Simulation summary

We ran r2SCAN+rVV10 on Hf4CO (P-3m1) and found that its density is 13.07 g/cm³, its cohesive energy is 7.52 eV/atom and its states at Fermi level is 0.587 per eV per atom.

When Ba3Ti3O8 (barium titanium oxide) (C2/m, No. 12) is calculated with Meep, on r2SCAN, the wire-grid extinction ratio at 193 nm is 19.2 dB and the wire-grid transmittance at 193 nm is 36 %.

When alpha-BeSO4 is calculated with BSE on r2SCAN, the linear dichroism of the Be K edge is 1.32 Mb and the depth of the Be K edge's first peak under the conduction band by the Bethe-Salpeter equation is 1.8 eV.

We ran Boltzmann equation in r2SCAN on Zr8O2N3 (R-3m, No. 166) (temperature: 300) and found that its mean width of the phonons, as a share of their frequency, at 300 K by the Boltzmann equation in r2SCAN is 0.50 % and its share of the lattice thermal conductivity that is tunnelling between modes at 300 K by the Boltzmann equation in r2SCAN is 1.00 %.

When intermetallic Y2Cu2Sn (P4/mbm, No. 127) is calculated with r²SCAN, the density is 6.71 g/cm³, the energy above competing phases is 55 meV/atom, the cohesive energy is 4.35 eV/atom and the states at Fermi level is 0.54 per eV per atom.

We ran r2SCAN with the gap of HSE06, with independent particles on CsNa2BN2 (I4/mmm) and found that its highest principal refractive index at 450 nm is 2.06.

We ran r²SCAN on the (001) surface of Al4SiC4 (Pnma) and found that its surface energy is 1.95 J/m².

When Bi2ZnFe2O8(OH)2 (P21/c, No. 14) is calculated with r2SCAN+U, the energy of formation is -1.15 eV per atom.